First-principles data

At the r2SCAN level, CuBaTe2 (I-4m2, no. 119) shows a mean density of states in a window of roughly ±0.2 eV centred on EF of 0.584 states/eV per atom, a Fermi velocity averaged over the Fermi surface of 3.569 10⁵ m/s, an isotropic shear modulus μ (Hill approximation) of 20.14 GPa, a VRH-averaged elastic modulus E of 52.54 GPa, a single-crystal elastic constant C11 of 82.23 GPa and a single-crystal elastic constant C12 of 25.20 GPa.

At the TM level, In3Pd2 (P-3m1, no. 164) (+1.2% axial strain in the [0001] direction) shows a mean density of states in a window of roughly ±0.2 eV centred on EF of 0.289 states/eV per atom and a uniaxial stress (+ tensile, − compressive) of 1.742 GPa.

According to WC, Fe2Pt5Ni (I4/mmm, no. 139) has a total magnetic moment per atom of 1.12 μB per atom.

According to MACE-MPA-0 (machine-learned potential), AlCu2Zr (P6_3/mmc, no. 194) (remark: without LO-TO splitting) has a highest-frequency Γ mode without LO–TO splitting of 301 cm⁻¹.

At the PBEsol level, AlB3Sb2As2 (Cm, no. 8) shows a theoretical band gap of 0.00 eV.

According to AM05, In2Ga2P3Sb (R3m) (remark: doubtful: it includes the strain energy of another functional's geometry) has a formation energy per atom of -0.20 eV/atom.

According to mBEEF, PtPd2Rh3O6 (C2/m, no. 12) has a mean density of states in a window of roughly ±0.4 eV centred on EF of 0.143 states/eV per atom.

According to PBEsol, Sn2MgPb2S5 (R-3m, no. 166) has a formation energy per atom of -0.67 eV/atom.

At the PBEsol level, AuSr2 (Cmce, no. 64) (at the lattice parameters of Ba2Au) shows a mean density of states in a window of roughly ±0.2 eV centred on EF of 0.765 states/eV per atom.

According to PBEsol, WTa2N3 (R32, no. 155) has an isotropic aggregate VP of 6.568 km s⁻¹, a shear sound speed (polycrystalline) of 3.759 km s⁻¹ and a θD from the mean sound velocity of 569.2 K.

At the r2SCAN level, Hg3Zn5S5Se3 (P3m1) (-2.4% biaxial strain in the (0001) plane) shows a cell volume per atom of 22.3 Å³ per atom.

According to PET-OMAD-S (machine-learned potential), LiYS2 (P-3m1) (remark: without LO-TO splitting) has a highest-frequency Γ mode without LO–TO splitting of 377 cm⁻¹.

According to HSE06, Bi2Sn2CaBa3 (Fmmm, no. 69) (remark: doubtful: the cell and its end members may not have kept one structure) has a ΔE_mix vs. P4/mmm Ca2SnBi and P4/mmm Ba2SnBi of 37.52 meV atom⁻¹.

At the HISS level, K4Na2PAs (P-6m2) (on the lattice of K4Na2PSb) shows a theoretical lowest direct band-gap energy E_dir of 0.914 eV.

According to HSE06+BSE, monoclinic HfO2 has an index of refraction n at a wavelength of 589 nm accounting for electron-hole attraction of 2.219. Experiment gives HfO2 (monoclinic, P21/c) a refractive index of 1.88 (film, at 630 nm, sputtered 120 min, 410 nm thick, spectrophotometry).

At the MACE-MPA-0 (machine-learned potential) level, Ir2CoNi (C2/m) (+0.75% uniaxial strain along [100]) (remark: without LO-TO splitting) shows a highest-frequency Γ mode without LO–TO splitting of 221 cm⁻¹.

According to PBEsol, WMoAgCs3O8 (P3m1, no. 156) has a cell volume per atom of 19.9 Å³ per atom.

According to PBEsol, AgAuC2N2S2 (Pmn21) has a density ρ of 4.396 g/cc, an average nearest-neighbor distance of 1.521 angstrom, an a-axis length of 3.987 angstrom, a lattice parameter b of 7.064 angstrom, a lattice parameter c of 11.29 angstrom and an average nearest-neighbor distance for silver atoms of 2.120 angstrom.

According to HISS, MgLa2Y (I-4m2) (remark: without LO-TO splitting) has a highest-frequency Γ mode without LO–TO splitting of 181 cm⁻¹.

At the PET-OMat-S (machine-learned potential) level, Zn3Hg2S4Se (R3m, no. 160) shows an isotropic shear modulus μ (Hill approximation) of 22.62 GPa, a VRH-averaged elastic modulus E of 59.82 GPa, a single-crystal elastic constant C11 of 81.77 GPa, a single-crystal elastic constant C12 of 39.41 GPa, a single-crystal elastic constant C13 of 38.91 GPa and a single-crystal elastic constant C33 of 112.1 GPa.

At the PET-OMAD-S (machine-learned potential) level, YCuAu2 (P4/mmm) (remark: without LO-TO splitting) shows a highest-frequency Γ mode without LO–TO splitting of 176 cm⁻¹.

At the PBEsol level, Cs2SeF2Cl4 (I4/mmm, no. 139) shows a mean electronic dielectric constant ε∞ of 3.065, a zero-frequency electronic refractive index (directional average) of 1.751 and a refractive index difference ne − no of -0.207.

According to PBEsol, RhTa (P4/mmm, no. 123) has a ρ0λ averaged over transport directions of 6.157 10⁻¹⁶ Ω m², a resistivity–mean free path product in the basal plane of 6.216 10⁻¹⁶ Ω m², a (ρλ)_c of 6.043 10⁻¹⁶ Ω m², a Poisson's ratio from the Hill-averaged bulk and shear moduli of 0.338, an isotropic aggregate VP of 5.030 km s⁻¹ and a shear sound speed (polycrystalline) of 2.491 km s⁻¹.

According to LDA, Na2AsF5 (I4mm, no. 107) has a direction-averaged hole mass mh (harmonic mean) of 2.716 m_e.